First-principles data

We ran rev-vdW-DF2 on PF2 adsorbed on Ni-terminated δ-Ni2Si(100) (axes b < a < c) and found that its d_min(P–Ni), adsorbate P to surface Ni is 2.18 angstrom, its d_min(P–Si), adsorbate P to surface Si is 2.77 angstrom and its largest F-P bond length inside the adsorbate is 1.61 angstrom.